First-principles data

When an O vacancy with 2 N in place of 2 O beside it near the interface of Al2SiO5 on GaN(0001) (interface 1 between GaN (Ga face, (0001)) and amorphous Al<sub>2</sub>SiO<sub>5</sub>, 0.8 Å into the Al<sub>2</sub>SiO<sub>5</sub>) is calculated with TASK (remark: one site in one model; a metastable level in HSE06; involves a charge at which two N have bonded as N2 or its anion; the defect moves or rebonds away from this site; includes a wider rearrangement of the stack; an unsure charge correction; the same calculation in HSE06 missed its lab check), the transition level above valence band of GaN (+3/+2) is 1.88 eV.

When the F<sub>O</sub>–F<sub>O</sub> center in cubic O<sub>3</sub>Y<sub>2</sub> in Ia-3, no. 206 (charge -1, spin 1/2, about C1 symmetry, nucleus: Y with 6 O at 2.24 to 2.37 Å, 3.74 Å from the atom with the most spin) is calculated with HSE06 (remark: hardly checked against measurements for such a metal; the orbital term is left out, and may be large; the isotropic part lacks core polarization), the isotropic ⁸⁹Y hyperfine coupling a is -17.2 MHz and the axial ⁸⁹Y hyperfine coupling b (A∥ = a + 2b) is -2.64 MHz.

We ran rev-vdW-DF2 on the reaction SiH<sub>4</sub>* + F* -> SiH<sub>3</sub>* + HF* on silicon-terminated TaSi<sub>2</sub>(10-12) precovered with 15.7 F/nm² (periodic surface cell of 1.53 square nanometres) (remark: this method missed its lab check on clean surfaces' barriers; the surface itself rearranges; the layer rearranges into a lower form than its reference; an adsorbed state may be short-lived; it may split as it lands; the layer rearranges into a higher form than its reference, and a lower one may exist; the layer has a lower arrangement that the search missed; the search may have missed a lower arrangement of the layer; may include a further rebuilding of the surface; a lower path, on which other bonds change too, may exist) and found that its activation barrier from the separately adsorbed reactants is 2.99 eV.

When an N atom (in C12H29N3Ta; bonded to 2 C and Ta; one of 2 alike) of the adsorbed product of the step O-H* + Ta(NtBu)(NEt2)3 → O-Ta(NtBu)(NEt2)2* + HNEt2 on hydroxyl-covered (0001) face of alpha-Al<sub>2</sub>O<sub>3</sub> bearing 15.3 bridged OH groups per square nanometre (at a coverage of 0.73/nm²) is calculated with PBEsol ΔSCF on r2SCAN+rVV10 geometries (remark: its lab check passed, but had no case like this; the product may have lower forms), the core-level N 1s binding energy (from the vacuum level of the adsorbate-free surface, calibrated to one measured line) is 401.59 eV.

We ran HSE06 on Y on Al's site next to a vacancy of Al in wurtzite AlN in P63mc (charge -2, spin 1/2, about Cs symmetry, nucleus: N with 4 Al at 1.88 to 1.91 Å, 2.88 Å from the atom with the most spin, mean of 2 alike) and found that its isotropic ¹⁴N hyperfine coupling a is 3.61 MHz, its axial ¹⁴N hyperfine coupling b (A∥ = a + 2b) is 1.76 MHz, its quadrupole coupling eQVzz/h of ¹⁴N is -0.07 MHz, its net spin on the atom (in its Voronoi cell) is 0.029 electrons, its net s spin on the atom (in its PAW sphere) is 0.002 electrons and its net p spin on the atom (in its PAW sphere) is 0.021 electrons.

We ran HSE06 on the F<sub>i</sub>–As<sub>N</sub> center in GaN (charge 0, spin 1/2, about Cs symmetry, nucleus: Ga with 3 N at 1.93 to 1.94 Å and 1 As at 2.30 Å, 2.3 Å from the atom with the most spin, mean of 2 alike) (remark: this charge is never the stable one; the isotropic part lacks core polarization) and found that its isotropic ⁶⁹Ga hyperfine coupling a is -15.3 MHz and its axial ⁶⁹Ga hyperfine coupling b (A∥ = a + 2b) is 2.28 MHz.

We ran G0W0@ωB97X-D3(BJ)//ωB97X-D3(BJ) on gaseous Ge(OH)(dmamp) (name: (1-dimethylamino-2-methyl-2-propoxo)(hydroxo)germanium) and found that its binding energy of occupied level 7 (counted from the highest, with levels of like energy grouped) is 12.7 eV, its binding energy of occupied level 8 (counted from the highest, with levels of like energy grouped) is 12.8 eV, its binding energy of occupied level 9 (counted from the highest, with levels of like energy grouped) is 13.6 eV, its binding energy of occupied level 10 (counted from the highest, with levels of like energy grouped) is 13.9 eV, its binding energy of occupied level 11 (counted from the highest, with levels of like energy grouped) is 14.3 eV and its binding energy of occupied level 12 (counted from the highest, with levels of like energy grouped) is 14.5 eV.

We ran PBEsol on rescaled r2SCAN geometries on the point defect He<sub>i</sub> in Ta in P4<sub>2</sub>/mnm, no. 136 (ground-state site, source gas: He) (remark: not checked against measurements) and found that its solution energy (without zero-point energy) is 3.01 eV and its solution energy (with zero-point energy from r2SCAN) is 3.08 eV.

We ran HSE06 on the v<sub>B</sub>–O<sub>N</sub> center in c-BN (charge 0, spin 1, about C3v symmetry, nucleus: B with 4 N at 1.51 to 1.58 Å, 1.51 Å from the atom with the most spin, mean of 3 alike) and found that its quadrupole coupling eQVzz/h of ¹¹B is -0.45 MHz, its field-gradient asymmetry η is 0.54, its net spin on the atom (in its Voronoi cell) is -0.008 electrons, its net s spin on the atom (in its PAW sphere) is -0.004 electrons and its net p spin on the atom (in its PAW sphere) is -0.011 electrons.

We ran r2SCAN on HSE06 geometries on Ca on Zr's site next to Ta on Zr's site in monoclinic ZrO2 in P21/c (charge 0, spin 1/2, about C1 symmetry, nucleus: O with 3 Zr at 2.04 to 2.18 Å, 2.8 Å from the atom with the most spin) (remark: this charge is never the stable one; in a test radical the isotropic part was over 25% off the all-electron value) and found that its isotropic ¹⁷O hyperfine coupling a is -9.69 MHz and its axial ¹⁷O hyperfine coupling b (A∥ = a + 2b) is -9.53 MHz.

We ran r2SCAN+rVV10 on a lone W ad-atom on Pt(100) (remark: a lower site may have been missed; the adatom is metastable, as it's lower once it enters or rearranges the surface) and found that its distance to the nearest Pt atom (at its lowest site) is 2.42 Å, its height above the clean surface's outermost atom (at its lowest site) is 1.40 Å, its Bader charge (at its lowest site) is 1.15 e and its magnitude of its Hirshfeld spin moment (at its lowest site) is 0.91 μB.

When Ga migration by the vacancy mechanism in Ru2Al3 in I4/mmm (on Al's site, paired with a vacancy of Al, rich limits set by the pure elements or spontaneous vacancies, ignoring other compounds) is calculated with PBEsol on r2SCAN geometries (remark: the same calculation in r2SCAN missed its lab check; an upper bound; diffusion in real samples may be far faster), the activation energy of diffusion with equilibrium vacancies (Ru-rich) is 2.83 eV and the activation energy of diffusion with equilibrium vacancies (Al-rich) is 3.95 eV.

We ran transition-state theory on ωB97M-V//r2SCAN+rVV10 on the etch step (*Ge)3GeCl + HF(g) → (*Ge)2GeClF + *GeH (HF breaking the Ge-Ge back bond) on Ge(111):H with one H per top Ge (in-plane supercell area: 1.25 nm2) (remark: r2SCAN+rVV10 missed its lab check on barriers) and found that its log10 of the rate of crossing the barrier in s⁻¹ (from the gas at 1 Torr, per free site, 25 °C) is -31.5, its log10 of the rate of crossing the barrier in s⁻¹ (from the gas at 1 Torr, per free site, 250 °C) is -16.8, its log10 of the rate of crossing the barrier in s⁻¹ (from the gas at 1 Torr, per free site, 600 °C) is -8.8, its log10 of the rate constant of crossing the barrier in s⁻¹ (from the adsorbed state, 25 °C) is -26.2 and its log10 of the rate constant of crossing the barrier in s⁻¹ (from the adsorbed state, 250 °C) is -9.9.

When an ordered monolayer of the amine C4H11N (R-NH2 → RNH2*, R = butyl) on bare tetragonal SrTiO3(001), TiO2-ended (molecular coverage 3.3 nm⁻², 1 per periodic cell) is calculated with r2SCAN+rVV10 on rev-vdW-DF2 geometries (remark: this kind of calculation missed its lab check; such changes were mostly too negative), the change in work function on coating (the step in the vacuum level, with no band bending) is -2.11 eV.

When As on C's site next to interstitial H in C in Fd-3m (net spin 1 μB at charge +1 and 0 μB at charge 0, in a metastable form at charge +1) is calculated with HSE06 (remark: the pair isn't bound at some charges; such values missed their lab check), the emission width at 0 K (electron capture at charge +1) is 0.41 eV and the emission width at 0 K (hole capture at charge 0) is 0.36 eV.

We ran RPBE//r2SCAN+rVV10 on the reaction O-VCl3* + H2O + H2O → O-VCl2(OH)* + HCl + H2O (co-reactant's ligand exchange; following O-H* + VCl4 → O-VCl3* + HCl; the grafted V is bonded to one O and one OH of the surface) on SiO<sub>2</sub>(101) surface (α-cristobalite) bearing 4.9 OH/nm² as single silanols (1.63 nm² simulation cell) (remark: r2SCAN+rVV10 missed its lab check on barriers) and found that its activation barrier (from the adsorbed state) is 0.82 eV, its transition-state energy (relative to the separated reactants) is -0.10 eV, its reverse barrier (from the adsorbed products) is 0.05 eV and its overall barrier (largest rise from any state to a later one, desorption included) is 0.87 eV.

We ran RPBE on rescaled r2SCAN geometries on (111) cleavage through a layer of substitutional Cu on Ir sites in Ir in Fm-3m, no. 225 (copper sheet concentration 3.91/nm², equivalent to 1 in every 4 primitive planar cells, neutral supercell, split at an interlayer distance of 2.22 Å) (remark: not checked against measurements) and found that its relaxed work of separation (both faces together) is 4.00 J/m².

When the Si<sub>Ga</sub>–Fe<sub>Ga</sub> center in monoclinic Ga<sub>2</sub>O<sub>3</sub> (charge +1, spin 5/2, on the Ga site with 4 O at a mean 1.84 Å and the Ga site with 6 O at a mean 2.00 Å, about Cs symmetry, nucleus: Si with 4 O at 1.65 Å, part of the defect, 3.29 Å from the atom with the most spin) is calculated with PBEsol on HSE06 geometries (remark: the isotropic part lacks core polarization), the isotropic ²⁹Si hyperfine coupling a is -1.15 MHz and the axial ²⁹Si hyperfine coupling b (A∥ = a + 2b) is -0.37 MHz.

We ran r2SCAN+rVV10 on initially clean MgO(100) with 0.7 nm⁻² O exchanged for S (in-plane supercell area: 1.41 nm2) and found that its shift of the vacuum level from the unmodified surface (against the potential deep in the slab) is 0.47 eV.

We ran LAK on r2SCAN geometries on a Ga atom (bonded to 5 O; 3.08 Å from the defect) at interstitial H (charge -1; as H on metal; nearest metals Ga at 1.6 Å, Zn at 2.7 Å, Ga at 3.1 Å, Ga at 3.2 Å and Zn at 3.3 Å) in amorphous mixed oxide of indium, gallium and zinc in the atomic proportions 1:4:1 (remark: such values missed their lab check; a learned potential made the glass; usually not the lowest form at this charge) and found that its quadrupole coupling C_Q of ⁷¹Ga is -15.4 MHz.

When a Zn atom (bonded to 4 O; 3.98 Å from the defect) at an O vacancy (charge 0; the missing O was bonded to 3 In and 1 Zn; nearest metals Zn at 1.9 Å, In at 1.9 Å, In at 2.1 Å, In at 2.3 Å and Ga at 3.3 Å) in amorphous mixed oxide of indium, gallium and zinc in the atomic proportions 2:1:3 is calculated with r²SCAN (remark: such values missed their lab check; a learned potential made the glass), the quadrupole coupling C_Q of ⁶⁷Zn is 20.4 MHz and the field-gradient asymmetry η is 0.73.

When the gas-phase dissociation ScCl3(py) → ScCl2(py) + Cl (py: pyridine) is calculated with r2SCAN-D4//ωB97X-D3(BJ) (remark: not checked against measurements), the bond dissociation energy at 0 K is 5.31 eV.

We ran HSEsol on the Sn<sub>Zn</sub>–Cu<sub>Zn</sub> center in OZn (energetically preferred configuration in each charge state) (remark: its two charges lie on unlike sites or axes; not checked against measurements) and found that its transition level above valence band (+2/+1) is 1.67 eV, its pressure coefficient of the transition level's height above the valence band (+2/+1) is -2 meV/GPa and its pressure coefficient of the transition level's depth below the conduction band (+2/+1) is 17 meV/GPa.

We ran rev-vdW-DF2 on decomposition of adsorbed Hf(HBr)(NH)Br to adsorbed Hf(NH)Br and adsorbed HBr on Hf/N-terminated HfN(100) (remark: this method missed its lab check; freeing the products takes more than this barrier; a reactant or product has no intact minimum; further bonds break past the saddle) and found that its activation barrier from the adsorbed reactant is 0.15 eV.